compound  symmetry  system  method  remark  result
Pca2₁ HfO2 with 6.25% La on cation sites, compensated by vacancies on 1.56% of O sites  -  (001) film at +1% biaxial strain, one quasi-random Hf30La2O63 cell  r2SCAN+rVV10  not checked against measurements  calculated bandgap (counting any defect levels) 3.95 eV
bare β-Si3N4(0001)  -  Si atom (in C4H11NSi; bonded to 2 C and N, and to N of the surface) of reacted SiMe3(NMe2) (split into C4H11NSi (on N and Si), H (on N) and CH3 (on Si)), coverage 0.67 per nm²  r2SCAN ΔSCF on r2SCAN+rVV10 geometries  its lab check passed, but had no case like this; the surface is metastable, as it has a lower form; other products may be lower  Si 2p3/2 core ionization energy (relative to the vacuum level of the surface with no adsorbate, calibrated using one experimental peak) 107.78 eV; ΔEB(Si 2p3/2) relative to the substrate line 0.97 eV; ΔBE_initial(Si 2p3/2) vs. substrate peak 1.00 eV; final-state relaxation term in BE(Si 2p3/2) − BE(substrate Si 2p3/2) -0.03 eV
amorphous In-Ga-Zn-O (In:Ga:Zn = 4:2:3)  -  O atom (bonded to 3 In and 1 Zn; 2.58 Å from the defect) at interstitial H (charge -1; as H on metal; nearest metals Ga at 1.8 Å, In at 1.8 Å, Zn at 2.5 Å, In at 2.8 Å and Ga at 2.8 Å)  HSE06 on r2SCAN geometries  such values missed their lab check; a learned potential made the glass; usually not the lowest form at this charge  ¹⁷O QCC (C_Q) -2.28 MHz
Si0.5Ge0.5(100) (2×1) reconstruction with one Cl on each atom of the dimers  -  etch step (*Si)SiCl3 + HCl(g) → *SiH + SiCl4(g) (HCl breaking the last Si-Si back bond; once the site has reacted with 2 HCl), 1.22 nm² cell  transition-state theory on HSE06-D3(BJ)//r2SCAN+rVV10 with a ωB97M-V cluster correction  r2SCAN+rVV10 missed its lab check on barriers; a higher saddle may lie on the way; a lower path may exist; includes the strain of a crowded layer; one random arrangement of the alloy  base-10 logarithm of the forward rate per unoccupied site in s⁻¹, from the gas at 1 Torr, 25 °C -30.4; base-10 logarithm of the forward rate per unoccupied site in s⁻¹, from the gas at 1 Torr, 250 °C -16.1; base-10 logarithm of the forward rate per unoccupied site in s⁻¹, from the gas at 1 Torr, 600 °C -8.3; lg(k/s⁻¹) at 25 °C, reactant already adsorbed -24.0; lg(k/s⁻¹) at 250 °C, reactant already adsorbed -8.8
gaseous LuH  -  name: lutetium monohydride  ωB97M-V without VV10//ωB97X-D3(BJ)  not checked against measurements  static isotropic electronic polarizability α_iso 14.8 Å^3
Bi2Nb3S6  P63/mcm  r2SCAN structure  HSE06 + Boltzmann transport with a constant mean free path  the same calculation in r2SCAN missed its lab check  effective carrier density derived from the magnitude of the averaged Hall coefficient at 295 K 0.452 ×10²² cm⁻³; Hall mobility μH at 295 K per nanometer of mean free path 4.08 cm2/V·s
gas-phase reaction GeCl3(NEtMe) → GeCl3(NHMe) + C2H4  -  -  CCSD(T)//PBE0-D3(BJ)  not checked against measurements  single-step enthalpy barrier at 298 K 298.7 kJ/mol
(2×1)-reconstructed Si(100) surface with each dimer atom capped by a single F  -  etch step (*Si)2(*SiF)SiF + H2O(g) → (*Si)2(*SiF)Si(OH) + HF(g) (H2O replacing F), 1.18 nm² cell  RPBE//r2SCAN+rVV10  not checked against measurements  ΔE_ads prior to reaction (< 0 when bound) -0.07 eV; energy of reaction for infinitely separated reactants and products 0.34 eV; energy of the adsorbed products relative to the separated reactants 0.24 eV; desorption energy of the gas-phase product 0.10 eV